r²SCAN predicts that the 119Sn Mössbauer spectrum of KAuSn3 (I4mm) has a mean isomer shift against CaSnO3 or SnO2 of 2.37 mm/s.
r²SCAN gives La3Sc intermetallic (I4/mmm, #139) an interband ε2 (3 eV) of 8.4 and an interband ε2 (5 eV) of 3.9.
r2SCAN+rVV10 predicts that the calcium lanthanum aluminum nitride CaLa2AlN (P4/mmm, #123) has a quadrupole coupling size (La) of 127 MHz, a highest NQR line (La) of 27.0 MHz, a field gradient Vzz (Al) of 0.27 ×10²¹ V/m², a field gradient's asymmetry (Al) of 0.00, a quadrupole coupling size (Al) of 0.962 MHz and a highest NQR line (Al) of 0.289 MHz.
r2SCAN+rVV10 predicts that the zirconium niobium selenide ZrNbSe4 (P2/m, #10) has a quadrupole coupling size (Nb) of 47.0 MHz and a highest NQR line (Nb) of 7.76 MHz.
r²SCAN predicts that Mg2GeSiN4 (Pmn21, #31) has a bulk over shear modulus of 1.88, a longitudinal sound speed of 8.81 km/s, a transverse sound speed of 4.92 km/s, a mean sound speed of 5.47 km/s, a Debye temperature of 730 K and a minimum lattice thermal conductivity of 2.1 W/(m K).
r2SCAN+U gives VPO4 (Pnma) an electrons per atom (filled shells, V 3d) of 3.0, a band centre from the valence band top (filled shells, V 3d) of -2.14 eV, an electrons per atom (filled shells, P 3p) of 1.0, a band centre from the valence band top (filled shells, P 3p) of -6.59 eV, an electrons per atom (filled shells, O 2p) of 5.0 and a band centre from the valence band top (filled shells, O 2p) of -4.33 eV.
r²SCAN gives the lithium cerium scandium selenide Li3CeSc2Se6 (C2/m, #12) an energy above hull of 16 meV/atom, a cohesive energy of 4.51 eV/atom and a density of 4.50 g/cm³.
r²SCAN gives Ca2CoAl4Ge2 (I4/mmm) a wavelength (dip in reflectance) of 450 nm and a reflectance (dip in reflectance) of 42 %.
r²SCAN gives the lanthanum cerium actinium nitride LaCe3Ac2N6 (C2/m, #12) a nearest neighbours (Ce–N) of 2.49 Å, a nearest neighbours (La–N) of 2.67 Å and a nearest neighbours (Ac–N) of 2.71 Å.
r2SCAN+U gives the bismuth zinc iron oxide Bi2ZnFeO6 (R3, #146) a net magnetic moment of 0.0 μB per atom.
r2SCAN shifted to the HSE06 gap gives the magnesium tin oxide MgSn2O3 (Pnma, #62) a refractive index at long wavelengths of 2.52, an electronic permittivity of 6.34, a refractive index at 589 nm of 3.05, a birefringence at long wavelengths of 0.411, a birefringence at 589 nm of 1.245 and an onset of direct absorption at 1 per μm of 2.03 eV.
r²SCAN predicts that Nb4VRu5 intermetallic (P4/mmm, #123) has a unscreened plasma energy of free electrons of 4.94 eV, a least unscreened plasma energy over polarisations of 3.53 eV, a lowest plasmon of 10.52 eV, a sunlight absorbed by an opaque piece of 36 %, a daylight through a 10 nm film of 12 % and a width of hyperbolic range of 0.00 eV.
r2SCAN+U predicts that K2MoCl2F4 (C2/m) has a mean Bader basin volume (K) of 20.7 Å³, a mean Bader basin volume (Mo) of 11.0 Å³, a mean Bader basin volume (Cl) of 34.8 Å³ and a mean Bader basin volume (F) of 16.6 Å³.
r²SCAN gives Ag2SrGeO4 (I222, #23) a r2SCAN gap without the coupling of 0.15 eV.
r²SCAN gives La5Ag4Ga (P4/mmm) a states at the Fermi level per eV per atom of its element (La 5d) of 1.06, a states at the Fermi level per eV per atom of its element (La 4f) of 0.11, a states at the Fermi level per eV per atom of its element (Ag 4d) of 0.067, a states at the Fermi level per eV per atom of its element (Ga 4s) of 0.044 and a states at the Fermi level per eV per atom of its element (Ga 4p) of 0.34.
r2SCAN+rVV10 gives the magnesium zinc telluride Mg3ZnTe4 (P-43m, #215) a mean electron effective mass of 0.24 electron masses.